an N dangling bond (backed by three Ga) with O in place of the N near the interface of Si3N4 on the polar faces of GaN, 1.0 Å into the GaN from interface 2, the N face, (000-1), of GaN against Si3N4 / DFT-r2SCAN (remark: one site in one model; not checked against measurements) / passivation reaction energy (negative = exothermic) with O2 and N2 molecules as reservoirs, EF at mid-gap of GaN: -3.96 eV
an N dangling bond (backed by three Ga) with O in place of the N near the interface of HfO2 on GaN(0001), 1.3 Å into the GaN from interface 2, the N face, (000-1), of GaN against HfO2 / DFT-r2SCAN (remark: one site in one model; not checked against measurements) / passivation reaction energy (negative = exothermic) with O2 and N2 molecules as reservoirs, EF at mid-gap of GaN: -3.76 eV
O at the site of a nitrogen dangling bond with three Ga neighbours, near the interface of SiO2 grown on the polar faces of GaN, depth 1.1 Å in the GaN, N-polar (000-1) face against SiO2, interface 2 / HISS (remark: one site in one model; not checked against measurements) / passivation reaction energy (negative = exothermic) with O2 and N2 molecules as reservoirs, EF at mid-gap of GaN: -4.44 eV